Simulation summary

crystal, system, method, remark, core-level O 1s binding-energy shift (relative to its element's mean in the defect-free film) [eV]
amorphous InGaZnO4, "O atom (neighbours Ga at 1.91 Å (which has 4 O), Ga at 1.96 Å (5 O), Ga at 1.97 Å (3 O), In at 2.47 Å (6 O); 3.25 Å from the defect) at an O vacancy (charge 0; the missing O was bonded to 1 Ga and 3 Zn; nearest metals Ga at 1.5 Å, Zn at 1.5 Å, Zn at 2.6 Å, Zn at 2.7 Å and Ga at 3.6 Å)", r2SCAN ΔSCF, not checked against measurements; a learned potential made the glass, 0.12